Calculated properties

Within CCSD(T)//ωB97X-D3(BJ), the gas-phase dissociative ionization e⁻ + Si(NH2)(NMe2) → Si(NMe2) + NH2⁺ + 2 e⁻ (remark: not checked against measurements) is found to have a thermochemical threshold energy at 0 K of 15.31 eV.
Within r2SCAN+rVV10, the reaction O-H* + Mo(cht)(CO)3 → O-Mo(CO)3(cht·H)* (Mo(cht)(CO)3 = tricarbonyl(cycloheptatriene)molybdenum) at a full inhibitor layer of butylphosphonic acid (bound by BuPO3H2 + OH* → PC4H10O3* + H2O; 3.4 per nm²) on amorphous SiO2 surface bearing 4.1 OH groups per nm² (1.45 nm² cell) (remark: not checked against measurements; an unconfirmed saddle; one patch of a glass that a learned potential made; the slab has a lower form) is found to have a transition-state energy (relative to the separated reactants) of 2.10 eV, an activation barrier (from the adsorbed state) of 2.86 eV and a shift of the transition-state energy by the inhibitor (inhibited less uninhibited surface, each at its best site) of 2.05 eV.